## O⁺ fragment ion production via e⁻ + RuO₂I → RuOI + O⁺ + 2e⁻ in the gas phase
B2GP-PLYP-D3(BJ)//ωB97X-D3(BJ) results
remark: not checked against measurements; a ground state's spin is unsure
0 K thermochemical threshold energy: 19.17 eV